{"compound": "the asymmetric 41.0° grain boundary (1 -11 7)/(3 -3 1) (Σ57) in bcc Mo", "method": "r2SCAN + Landauer transport", "remark": "this method missed its lab check; a form of nearly equal energy has another resistance", "specific resistance (resistance × area) [fΩ m²]": 0.997, "mean electron reflectance with the (1 -11 7) grain as the incident side [%]": 54.5, "mean electron reflectance with the (3 -3 1) grain as the incident side [%]": 54.0, "Landauer G/A [×10¹⁵ S/m²]": 0.5439}
{"compound": "L12 Al3Sc(111) / 2 atomic planes of rock-salt TiN(001) / L12 Al3Sc(111) junction", "system": "listed from the bottom up, matched at 3:10:3 surface cells, strained by up to 2.3%, close-packed rows parallel, the two leads aligned", "method": "PBEsol + Landauer transport", "remark": "the same calculation in r2SCAN missed its lab check on sharp joins of pure metals; an idealized interface", "specific resistance (resistance × area) [fΩ m²]": 3.41, "mean electron reflection probability [%]": 65.0, "Landauer G/A [×10¹⁵ S/m²]": 0.1906}
{"compound": "Σ21 (541)[-111] symmetric tilt grain boundary in bcc Ta", "method": "r2SCAN + Landauer transport", "remark": "this method missed its lab check", "specific resistance (resistance × area) [fΩ m²]": 0.575, "mean electron reflection probability [%]": 49.7, "Landauer G/A [×10¹⁵ S/m²]": 0.8637}
{"compound": "the Σ17 (223)[1-10] symmetric tilt grain boundary in fcc Rh", "method": "LAK + Landauer transport", "remark": "the same calculation in r2SCAN missed its lab check", "specific resistance (resistance × area) [fΩ m²]": 0.360, "mean electron reflection probability [%]": 45.0, "Landauer G/A [×10¹⁵ S/m²]": 1.249}
{"compound": "Al-terminated θ-CuAl2(110) / MnP-type NiSi(010) junction", "system": "listed from the bottom up, matched at 4:3 surface cells, strained by up to 2.5%, each crystal's close-packed rows turned from the last one's by 13°", "method": "PBEsol + Landauer transport", "remark": "the same calculation in r2SCAN missed its lab check on sharp joins of pure metals; an idealized interface; may not be converged", "specific resistance (resistance × area) [fΩ m²]": 1.68, "mean electron reflection coefficient for incidence from the bottom CuAl2 layer [%]": 65.2, "mean electron reflection probability for incidence from the upper NiSi [%]": 42.5, "Landauer G/A [×10¹⁵ S/m²]": 0.3208}
{"compound": "Σ13(431)[-111] symmetric tilt GB in fcc Ir", "method": "r2SCAN + Landauer transport", "remark": "this method missed its lab check; may not be converged", "specific resistance (resistance × area) [fΩ m²]": 0.644, "mean electron reflection probability [%]": 56.4, "Landauer G/A [×10¹⁵ S/m²]": 0.8765}
{"compound": "Si-terminated fluorite NiSi2(111) / 7 atomic planes of Ti-terminated rock-salt TiN(111) / Si-terminated fluorite NiSi2(111) junction", "system": "listed from the bottom up, matched at 7:12:7 surface cells, strained by up to 1.9%, each crystal's close-packed rows turned from the last one's by 11° then 11°, the two leads twinned", "method": "LAK + Landauer transport", "remark": "the same calculation in r2SCAN missed its lab check on sharp joins of pure metals; an idealized interface", "specific resistance (resistance × area) [fΩ m²]": 7.66, "mean electron reflection probability [%]": 80.2, "Landauer G/A [×10¹⁵ S/m²]": 0.1047}
{"compound": "the L12 Al3Sc(111) / 8.1 F atoms per nm² / L12 Al3Sc(111) junction", "system": "listed from the bottom up, close-packed rows parallel, the two leads twinned", "method": "PBEsol + Landauer transport", "remark": "the same calculation in r2SCAN missed its lab check on sharp joins of pure metals; an idealized interface; a lower structure may exist", "specific resistance (resistance × area) [fΩ m²]": 2.60, "mean electron reflection probability [%]": 58.4, "Landauer G/A [×10¹⁵ S/m²]": 0.2249}
{"compound": "hcp Ru(0001) / Os2Al3-type Os2Al3(110) junction", "system": "listed from the bottom up, matched at 15:3 surface cells, strained by up to 1.3%, each crystal's close-packed rows turned from the last one's by 26°", "method": "LAK + Landauer transport", "remark": "the same calculation in r2SCAN missed its lab check on sharp joins of pure metals; an idealized interface", "specific resistance (resistance × area) [fΩ m²]": 2.04, "1 − T̄ for electrons incident from the lower Ru (T̄ = mean transmission probability) [%]": 82.0, "mean electron reflection probability for incidence from the upper Os2Al3 [%]": 43.3, "Landauer G/A [×10¹⁵ S/m²]": 0.3072}
{"compound": "D022 Al3Ti(112) / 7.3 F atoms per nm² / D022 Al3Ti(112) junction", "system": "listed from the bottom up, close-packed rows parallel, the two leads twinned", "method": "PBEsol + Landauer transport", "remark": "the same calculation in r2SCAN missed its lab check on sharp joins of pure metals; an idealized interface; its magnetic state is unsure; a lower structure may exist", "specific resistance (resistance × area) [fΩ m²]": 2.57, "mean electron reflection probability [%]": 56.9, "Landauer G/A [×10¹⁵ S/m²]": 0.2212}
{"compound": "the fcc Ir(111) / 4 atomic planes of rock-salt TiC(001) / fcc Ir(111) junction", "system": "listed from the bottom up, matched at 16:11:16 surface cells, strained by up to 1.3%, each crystal's close-packed rows turned from the last one's by 4° then 4°, the two leads twinned", "method": "PBEsol + Landauer transport", "remark": "the same calculation in r2SCAN missed its lab check on sharp joins of pure metals; an idealized interface; a lower structure may exist", "specific resistance (resistance × area) [fΩ m²]": 2.76, "mean electron reflection probability [%]": 84.0, "Landauer G/A [×10¹⁵ S/m²]": 0.3048}
{"compound": "fcc Cu(111) / Al-terminated θ-CuAl2(110) junction", "system": "listed from the bottom up, matched at 4:1 surface cells, strained by up to 2.7%, each crystal's close-packed rows turned from the last one's by 28°", "method": "PBEsol + Landauer transport", "remark": "the same calculation in r2SCAN missed its lab check on sharp joins of pure metals; an idealized interface; may not be converged", "specific resistance (resistance × area) [fΩ m²]": 0.688, "1 − T̄ for electrons incident from the lower Cu (T̄ = mean transmission probability) [%]": 46.5, "mean electron reflection probability for incidence from the upper CuAl2 [%]": 36.0, "Landauer G/A [×10¹⁵ S/m²]": 0.5997}
{"compound": "the asymmetric 41° grain boundary (1 -1 3)/(-2 -3 4) in MnP-type RhSi", "method": "PBEsol + Landauer transport", "remark": "the same calculation in r2SCAN missed its lab check on pure metals' clean boundaries; may not be converged", "specific resistance (resistance × area) [fΩ m²]": 4.23, "mean electron reflectance with the (1 -1 3) grain as the incident side [%]": 56.6, "mean electron reflectance with the (-2 -3 4) grain as the incident side [%]": 61.7, "Landauer G/A [×10¹⁵ S/m²]": 0.1399}
{"compound": "asymmetric 50.1° grain boundary (2 -3 0)/(-2 8 -7) (Σ39) in CsCl-type NiAl", "method": "r2SCAN + Landauer transport", "remark": "this method missed its lab check on pure metals' clean boundaries; a form of nearly equal energy has another resistance", "specific resistance (resistance × area) [fΩ m²]": 0.743, "mean electron reflectance with the (2 -3 0) grain as the incident side [%]": 42.9, "mean electron reflectance with the (-2 8 -7) grain as the incident side [%]": 43.9, "Landauer G/A [×10¹⁵ S/m²]": 0.5841}
{"compound": "the Ta-terminated rock-salt TaN(111) / fcc Ir(111) junction", "system": "listed from the bottom up, matched at 3:4 surface cells, strained by up to 0.5%, each crystal's close-packed rows turned from the last one's by 30°", "method": "r2SCAN + Landauer transport", "remark": "this method missed its lab check on sharp joins of pure metals; an idealized interface", "specific resistance (resistance × area) [fΩ m²]": 0.990, "mean electron reflection coefficient for incidence from the bottom TaN layer [%]": 61.6, "1 − T̄ for electrons incident from the upper Ir (T̄ = mean transmission probability) [%]": 65.8, "Landauer G/A [×10¹⁵ S/m²]": 0.6440}
{"compound": "the Σ13 (320)[001] symmetric tilt grain boundary in bcc W", "method": "PBEsol + Landauer transport", "remark": "the same calculation in r2SCAN missed its lab check", "specific resistance (resistance × area) [fΩ m²]": 1.02, "mean electron reflection probability [%]": 48.2, "Landauer G/A [×10¹⁵ S/m²]": 0.4737}
{"compound": "Σ25 (430)[001] symmetric tilt grain boundary in fluorite CoSi2", "method": "LDA + Landauer transport", "remark": "the same calculation in r2SCAN missed its lab check on pure metals' clean boundaries; a lower structure may exist; may depend on the cell's size; its magnetic state is unsure", "specific resistance (resistance × area) [fΩ m²]": 1.39, "mean electron reflection probability [%]": 52.9, "Landauer G/A [×10¹⁵ S/m²]": 0.3795}
{"compound": "Σ83 (735)[11-2] symmetric tilt grain boundary in fcc Au", "method": "LAK + Landauer transport", "remark": "the same calculation in r2SCAN missed its lab check", "specific resistance (resistance × area) [fΩ m²]": 0.280, "mean electron reflection probability [%]": 19.7, "Landauer G/A [×10¹⁵ S/m²]": 0.7020}
{"compound": "fcc Rh(111) / Si-terminated fluorite NiSi2(111) junction", "system": "listed from the bottom up, matched at 13:7 surface cells, strained by up to 2%, each crystal's close-packed rows turned from the last one's by 5°", "method": "PBEsol + Landauer transport", "remark": "the same calculation in r2SCAN missed its lab check on sharp joins of pure metals; an idealized interface", "specific resistance (resistance × area) [fΩ m²]": 2.22, "1 − T̄ for electrons incident from the lower Rh (T̄ = mean transmission probability) [%]": 85.4, "mean electron reflection probability for incidence from the upper NiSi2 [%]": 53.9, "Landauer G/A [×10¹⁵ S/m²]": 0.3139}
{"compound": "Σ59 (553)[1-10] symmetric tilt grain boundary in CsCl-type RuAl", "method": "LAK + Landauer transport", "remark": "the same calculation in r2SCAN missed its lab check on pure metals' clean boundaries", "specific resistance (resistance × area) [fΩ m²]": 1.15, "mean electron reflection probability [%]": 61.4, "Landauer G/A [×10¹⁵ S/m²]": 0.5338}
{"compound": "Mo (bcc)–PtAl (B20) heterojunction with (110)/(001) interface planes", "system": "listed from the bottom up, matched at 20:6 surface cells, strained by up to 1%, each crystal's close-packed rows turned from the last one's by 6°", "method": "PBEsol + Landauer transport", "remark": "the same calculation in r2SCAN missed its lab check on sharp joins of pure metals; an idealized interface", "specific resistance (resistance × area) [fΩ m²]": 6.40, "1 − T̄ for electrons incident from the lower Mo (T̄ = mean transmission probability) [%]": 90.9, "mean electron reflection probability for incidence from the upper PtAl [%]": 47.9, "Landauer G/A [×10¹⁵ S/m²]": 0.1084}
{"compound": "the N-terminated rock-salt TaN(111) / C11b MoSi2(110) junction", "system": "listed from the bottom up, matched at 7:3 surface cells, strained by up to 2.6%, each crystal's close-packed rows turned from the last one's by 19°", "method": "r2SCAN + Landauer transport", "remark": "this method missed its lab check on sharp joins of pure metals; an idealized interface; sensitive to the cell, as the crystal has few channels", "specific resistance (resistance × area) [fΩ m²]": 24.1, "mean electron reflection coefficient for incidence from the bottom TaN layer [%]": 97.9, "mean electron reflection probability for incidence from the upper MoSi2 [%]": 70.2, "Landauer G/A [×10¹⁵ S/m²]": 0.03485}
{"compound": "the D022 Al3Nb(112) / 7.3 F atoms per nm² / D022 Al3Nb(112) junction", "system": "listed from the bottom up, close-packed rows parallel, the two leads aligned", "method": "LAK + Landauer transport", "remark": "the same calculation in r2SCAN missed its lab check on sharp joins of pure metals; an idealized interface; sensitive to the cell, as the crystal has few channels; a lower structure may exist", "specific resistance (resistance × area) [fΩ m²]": 16.3, "mean electron reflection probability [%]": 61.3, "Landauer G/A [×10¹⁵ S/m²]": 0.03751}
{"compound": "hcp Ru(0001) / 7 Si atoms nm⁻² / hcp Ru(0001)", "system": "listed from the bottom up, close-packed rows parallel", "method": "LAK + Landauer transport", "remark": "the same calculation in r2SCAN missed its lab check on sharp joins of pure metals; an idealized interface; a lower structure may exist", "specific resistance (resistance × area) [fΩ m²]": 0.762, "mean electron reflection probability [%]": 56.6, "Landauer G/A [×10¹⁵ S/m²]": 0.7419}
{"compound": "NiSi(010)/N/NiSi(010) sandwich (MnP-type NiSi, 7 N atoms per nm²)", "system": "listed from the bottom up, close-packed rows parallel", "method": "PBEsol + Landauer transport", "remark": "the same calculation in r2SCAN missed its lab check on sharp joins of pure metals; an idealized interface", "specific resistance (resistance × area) [fΩ m²]": 2.24, "mean electron reflection probability [%]": 56.0, "Landauer G/A [×10¹⁵ S/m²]": 0.2504}
{"compound": "Cu (fcc)/Pt2Al3 (P-3m1) interface in the (111)/(11-20) orientation", "system": "listed from the bottom up, matched at 20:3 surface cells, strained by up to 1.1%, each crystal's close-packed rows turned from the last one's by 14°", "method": "PBEsol + Landauer transport", "remark": "the same calculation in r2SCAN missed its lab check on sharp joins of pure metals; an idealized interface", "specific resistance (resistance × area) [fΩ m²]": 0.761, "1 − T̄ for electrons incident from the lower Cu (T̄ = mean transmission probability) [%]": 59.4, "mean electron reflection probability for incidence from the upper Pt2Al3 [%]": 9.23, "Landauer G/A [×10¹⁵ S/m²]": 0.4506}
{"compound": "interface of hexagonal close-packed ruthenium (0001) with face-centered cubic iridium (111)", "system": "listed from the bottom up, strained by up to 0.3%, each crystal's close-packed rows turned from the last one's by 22°", "method": "LAK + Landauer transport", "remark": "the same calculation in r2SCAN missed its lab check; an idealized interface", "specific resistance (resistance × area) [fΩ m²]": 0.690, "1 − T̄ for electrons incident from the lower Ru (T̄ = mean transmission probability) [%]": 52.7, "1 − T̄ for electrons incident from the upper Ir (T̄ = mean transmission probability) [%]": 57.5, "Landauer G/A [×10¹⁵ S/m²]": 0.7981}
{"compound": "W-terminated WC-type WC(0001) / fcc Rh(111) junction", "system": "listed from the bottom up, matched at 13:16 surface cells, strained by up to 1.2%, each crystal's close-packed rows turned from the last one's by 14°", "method": "LAK + Landauer transport", "remark": "the same calculation in r2SCAN missed its lab check on sharp joins of pure metals; an idealized interface; sensitive to the cell, as the crystal has few channels; a lower structure may exist", "specific resistance (resistance × area) [fΩ m²]": 7.21, "mean electron reflection coefficient for incidence from the bottom WC layer [%]": 43.5, "1 − T̄ for electrons incident from the upper Rh (T̄ = mean transmission probability) [%]": 95.7, "Landauer G/A [×10¹⁵ S/m²]": 0.09657}
{"compound": "hcp Ru(0001) / Y-terminated CrB-type YSi(010) junction", "system": "listed from the bottom up, matched at 16:6 surface cells, strained by up to 1.4%, each crystal's close-packed rows turned from the last one's by 23°", "method": "PBEsol + Landauer transport", "remark": "the same calculation in r2SCAN missed its lab check on sharp joins of pure metals; an idealized interface", "specific resistance (resistance × area) [fΩ m²]": 3.73, "1 − T̄ for electrons incident from the lower Ru (T̄ = mean transmission probability) [%]": 89.7, "mean electron reflection probability for incidence from the upper YSi [%]": 40.7, "Landauer G/A [×10¹⁵ S/m²]": 0.1748}
{"compound": "fcc Al Σ11[1-10](113) STGB", "method": "PBEsol + Landauer transport", "remark": "the same calculation in r2SCAN missed its lab check", "specific resistance (resistance × area) [fΩ m²]": 0.291, "mean electron reflection probability [%]": 30.6, "Landauer G/A [×10¹⁵ S/m²]": 1.052}
{"compound": "a fault with a vector of about [0.58 -0.66 0.5], which began as the Rh-rich antiphase boundary on (2 1 0) with displacement vector 1/2[1 -1 1] in CsCl-type RhAl", "method": "LAK + Landauer transport", "remark": "the same calculation in r2SCAN missed its lab check on pure metals' clean boundaries; it slid to another displacement vector as it relaxed", "specific resistance (resistance × area) [fΩ m²]": 1.46, "mean electron reflection probability [%]": 38.1, "Landauer G/A [×10¹⁵ S/m²]": 0.2612}
{"compound": "N-terminated rock-salt TaN(111) / C54 TiSi2(001) junction", "system": "listed from the bottom up, matched at 7:3 surface cells, strained by up to 0.3%, each crystal's close-packed rows turned from the last one's by 18°, with a the shortest axis and c the longest", "method": "PBEsol + Landauer transport", "remark": "the same calculation in r2SCAN missed its lab check on sharp joins of pure metals; an idealized interface", "specific resistance (resistance × area) [fΩ m²]": 3.29, "mean electron reflection coefficient for incidence from the bottom TaN layer [%]": 86.9, "mean electron reflection probability for incidence from the upper TiSi2 [%]": 58.9, "Landauer G/A [×10¹⁵ S/m²]": 0.2216}